{"formula": "ordered Mo₀.₅W₀.₅O₃", "sg": "Fm-3m, #225", "case": "1 + 1 superlattice", "xc": "LAK", "energy of formation [eV per atom]": -2.21}
{"formula": "LiAl₃", "sg": "I4/mmm, #139", "xc": "optB86b-vdW", "remark": "doubtful: it includes the strain energy of another functional's geometry", "energy of formation [eV per atom]": -0.10}